First-principles data

* VSi2 in P6222, freestanding nanowire (growth direction [2-1-10], diameter 0.79 nm), 18 atoms per repeat, as V6Si12: RPBE on rescaled r2SCAN geometries (remark: this method missed its lab check on elements' work functions; partly reconstructed from the ideal cut) workfunction ϕ 4.52 eV
* Al(110) slab, initially bare, with F surface coverage of 4.4 atoms per square nanometre, 0.90 nm² cell: RPBE//r2SCAN+rVV10 (remark: a rebuilt layer, which a real surface needn't reach; r2SCAN+rVV10 missed its lab check on level shifts) vacuum level relative to the Fermi level 4.80 eV, Φ(modified) − Φ(unmodified) 0.78 eV
* NO adlayer on the Al/Ni-terminated NiAl(110) surface, 0.94 nm² cell: rev-vdW-DF2 (remark: the surface itself rearranges; lies above a mixture of thinner and denser layers in rev-vdW-DF2) work function at an adsorbate density of 10.7 nm⁻² 6.36 eV, average Bader charge per adsorbate at a coverage of 10.7 nm⁻² -1.04 e
* pseudomorphic Re on Mo(100), 1 monolayer: r2SCAN+rVV10 (remark: the slab's magnetism may be an artefact) vacuum level relative to the Fermi level 4.36 eV, d_min between first-ML atoms and substrate Mo 2.57 angstrom, Bader partial charge per atom in the first layer -0.52 e, magnitude of the Hirshfeld spin moment per top-layer atom 0.01 μB, d-band center of the top layer relative to the Fermi level -0.59 eV
* an adlayer of atomic Ru on Al-terminated RuAl(100), 1.07 nm² cell: rev-vdW-DF2 (remark: at best metastable in rev-vdW-DF2) work function at an adsorbate density of 22.3 nm⁻² 5.10 eV, average Bader charge per adsorbate at a coverage of 22.3 nm⁻² -0.37 e
* PtSi in Pnma, free-standing 0.45 nm diameter [100] nanowire, 6 atoms per repeat, as Pt3Si3: r2SCAN (remark: this method missed its lab check on elements' work functions; partly reconstructed from the ideal cut; counted from a Fermi level inside its gap) workfunction ϕ 4.61 eV
* AlF/Ru(0001), 1.02 nm² cell: rev-vdW-DF2 work function at an adsorbate density of 1.0 nm⁻² 5.75 eV, average Bader charge per adsorbate at a coverage of 1.0 nm⁻² 0.93 e, work function at an adsorbate density of 7.9 nm⁻² 4.84 eV, average Bader charge per adsorbate at a coverage of 7.9 nm⁻² 0.91 e, work function at an adsorbate density of 11.8 nm⁻² 4.83 eV, average Bader charge per adsorbate at a coverage of 11.8 nm⁻² 1.05 e
* CH3C/γ-TiAl(110) (Al-terminated), 1.37 nm² cell: rev-vdW-DF2 work function at an adsorbate density of 0.7 nm⁻² 4.13 eV, average Bader charge per adsorbate at a coverage of 0.7 nm⁻² -1.78 e, work function at an adsorbate density of 2.9 nm⁻² 3.75 eV, average Bader charge per adsorbate at a coverage of 2.9 nm⁻² -1.82 e, work function at an adsorbate density of 4.4 nm⁻² 3.62 eV, average Bader charge per adsorbate at a coverage of 4.4 nm⁻² -1.79 e
* an adlayer of atomic Rh on Rh(211), 1.07 nm² cell: rev-vdW-DF2 work function at an adsorbate density of 16.9 nm⁻² 5.16 eV, average Bader charge per adsorbate at a coverage of 16.9 nm⁻² -0.03 e
* initially bare Mo(110), after adsorbing 7.2 Cl per nm², 0.84 nm² cell: rev-vdW-DF2//r2SCAN+rVV10 (remark: r2SCAN+rVV10 missed its lab check on level shifts) vacuum level relative to the Fermi level 4.67 eV, Φ(modified) − Φ(unmodified) -0.10 eV
* CH3(ads) layer on Mo2N(001) (β phase, Mo/N-term.), 1.08 nm² cell: rev-vdW-DF2 work function at an adsorbate density of 5.6 nm⁻² 3.88 eV, average Bader charge per adsorbate at a coverage of 5.6 nm⁻² -0.44 e, work function at an adsorbate density of 7.4 nm⁻² 4.40 eV, average Bader charge per adsorbate at a coverage of 7.4 nm⁻² -0.40 e, work function at an adsorbate density of 8.3 nm⁻² 4.70 eV, average Bader charge per adsorbate at a coverage of 8.3 nm⁻² -0.38 e
* bare Cu(111), full inhibitor layer of pyrrole (bound by pyrrole → C4H4N* + ½ H2), 1.48 nm² cell, 4.0 molecules per nm²: r2SCAN+rVV10 (remark: the full layer is unfavourable at 200 °C and 100 Pa) electronic work function (eWF) 4.48 eV
* W(110) slab, initially bare, with H surface coverage of 7.1 atoms per square nanometre, 0.85 nm² cell: r2SCAN+rVV10 (remark: this method missed its lab check on level shifts) vacuum level relative to the Fermi level 4.71 eV, Φ(modified) − Φ(unmodified) -0.22 eV
* initially bare cubic TaN(100), after adsorbing 20.8 O per nm², 0.77 nm² cell: RPBE//r2SCAN+rVV10 (remark: a rebuilt layer, which a real surface needn't reach; r2SCAN+rVV10's magnetism here may be an artefact; the slab may be too thin; the starting surface has a lower form) vacuum level relative to the Fermi level 4.15 eV, Φ(modified) − Φ(unmodified) 1.20 eV
* an adlayer of Me-amd on Al/Sc-terminated Al3Sc(111), 2.03 nm² cell, Me-amd: N,N'-dimethylacetamidinate: rev-vdW-DF2 work function at an adsorbate density of 2.0 nm⁻² 3.23 eV, average Bader charge per adsorbate at a coverage of 2.0 nm⁻² -1.92 e, work function at an adsorbate density of 2.5 nm⁻² 2.73 eV, average Bader charge per adsorbate at a coverage of 2.5 nm⁻² -1.49 e, work function at an adsorbate density of 3.0 nm⁻² 2.54 eV, average Bader charge per adsorbate at a coverage of 3.0 nm⁻² -1.38 e
* an adlayer of atomic Ru on Ru/Si-terminated CsCl-type RuSi(110), 0.97 nm² cell: rev-vdW-DF2 (remark: lies above a mixture of thinner and denser layers in rev-vdW-DF2; the program warned about an electronic state) work function at an adsorbate density of 8.2 nm⁻² 4.66 eV, average Bader charge per adsorbate at a coverage of 8.2 nm⁻² -0.25 e, work function at an adsorbate density of 14.4 nm⁻² 5.28 eV, average Bader charge per adsorbate at a coverage of 14.4 nm⁻² -0.19 e
* NiSi in Pnma, free-standing 0.77 nm thick (100) film, 12 atomic layers, both faces Si-terminated and cut 0.87 Å above the next Ni layer: r2SCAN (remark: this method missed its lab check on elements' work functions) workfunction ϕ 4.90 eV
* Ag(100) slab, initially bare, with Cl surface coverage of 12.0 atoms per square nanometre, 1.33 nm² cell: RPBE//r2SCAN+rVV10 (remark: a rebuilt layer, which a real surface needn't reach; r2SCAN+rVV10 missed its lab check on level shifts) vacuum level relative to the Fermi level 5.42 eV, Φ(modified) − Φ(unmodified) 1.37 eV
* MoP in P-6m2, free-standing 0.84 nm thick (10-10) film, 6 atomic layers, unlike faces with the top one P-terminated, with 9.7 Cl atoms/nm² adsorbed in an ordered layer on the top face: RPBE on rescaled r2SCAN geometries (remark: this method missed its lab check on elements' work functions) WF (avg. of top and bottom faces) 4.42 eV
* initially bare TiN(100), after replacing 5.6 N per nm² by O, 0.71 nm² cell: r2SCAN+rVV10 vacuum level relative to the Fermi level 2.44 eV, Φ(modified) − Φ(unmodified) -0.36 eV
* one V atom on free-standing monolayer 1H-NbS2 with one S vacancy in the upper face, where it lands from above, in a periodic sheet of 47 atoms: rev-vdW-DF2 work function of the face carrying the atom 5.71 eV
* layer of CO adsorbed on the silicon-terminated (021) face of ZrSi2 (indexed with c < a < b), 0.92 nm² cell: rev-vdW-DF2 work function at an adsorbate density of 1.1 nm⁻² 5.08 eV, average Bader charge per adsorbate at a coverage of 1.1 nm⁻² -0.35 e, work function at an adsorbate density of 4.4 nm⁻² 5.39 eV, average Bader charge per adsorbate at a coverage of 4.4 nm⁻² -0.34 e, work function at an adsorbate density of 6.6 nm⁻² 5.55 eV, average Bader charge per adsorbate at a coverage of 6.6 nm⁻² -0.33 e
* pseudomorphic Re film on Hf(0001), 3 monolayers: r2SCAN+rVV10 (remark: the slab's magnetism may be an artefact) vacuum level relative to the Fermi level 4.77 eV, d_min between first-ML atoms and substrate Hf 2.79 angstrom, magnitude of the Hirshfeld spin moment per top-layer atom 0.00 μB, d-band center of the top layer relative to the Fermi level -0.94 eV
* coherently strained Nb film on a MoS2 monolayer, 3 monolayers: r2SCAN+rVV10 vacuum level relative to the Fermi level 4.34 eV, d_min between first-ML atoms and substrate S 2.46 angstrom, Bader partial charge per atom in the first layer 0.61 e, magnitude of the Hirshfeld spin moment per top-layer atom 0.32 μB, d-band center of the top layer relative to the Fermi level 0.96 eV
* Cs single atom on freestanding graphene with a one-hexagon pore whose 6 edge atoms are singly passivated by H, where it lands, in a periodic sheet of 72 atoms: r2SCAN+rVV10 work function of the face carrying the atom 2.20 eV
* pseudomorphic Mo film on Ti(0001), 1 monolayer: r2SCAN+rVV10 (remark: the slab's magnetism may be an artefact) vacuum level relative to the Fermi level 4.79 eV, d_min between first-ML atoms and substrate Ti 2.53 angstrom, magnitude of the Hirshfeld spin moment per top-layer atom 0.00 μB, d-band center of the top layer relative to the Fermi level 0.26 eV
* Pd(111) slab, initially bare, with H surface coverage of 22.9 atoms per square nanometre, 0.79 nm² cell: rev-vdW-DF2//r2SCAN+rVV10 (remark: its electronic state is in doubt; r2SCAN+rVV10 missed its lab check on level shifts; r2SCAN+rVV10's magnetism here may be an artefact) vacuum level relative to the Fermi level 5.55 eV, Φ(modified) − Φ(unmodified) 0.05 eV
* an adlayer of atomic O on Ni(111), 0.85 nm² cell: rev-vdW-DF2 (remark: a forced packing, past saturation) work function at an adsorbate density of 18.9 nm⁻² 7.25 eV, average Bader charge per adsorbate at a coverage of 18.9 nm⁻² -0.64 e
* pseudomorphic Pd on W(100), 1 monolayer: r2SCAN+rVV10 (remark: the slab's magnetism may be an artefact) vacuum level relative to the Fermi level 4.97 eV, d_min between first-ML atoms and substrate W 2.71 angstrom, Bader partial charge per atom in the first layer -0.52 e, magnitude of the Hirshfeld spin moment per top-layer atom 0.01 μB, d-band center of the top layer relative to the Fermi level -2.70 eV
* pseudomorphic Ti film on Au(100), 2 monolayers: r2SCAN+rVV10 vacuum level relative to the Fermi level 4.10 eV, d_min between first-ML atoms and substrate Au 2.82 angstrom, magnitude of the Hirshfeld spin moment per top-layer atom 0.87 μB, d-band center of the top layer relative to the Fermi level 1.18 eV
* Ta in Im-3m, freestanding 0.7 nm thick membrane with (110) surface orientation, made, 3 atomic layers: RPBE on rescaled r2SCAN geometries (remark: this method missed its lab check on elements' work functions) workfunction ϕ 4.65 eV
* an adlayer of WCp on Si-terminated tetragonal WSi2(112), 1.24 nm² cell: rev-vdW-DF2 (remark: at best metastable in rev-vdW-DF2; a forced packing, past saturation) work function at an adsorbate density of 4.8 nm⁻² 3.66 eV, average Bader charge per adsorbate at a coverage of 4.8 nm⁻² 0.02 e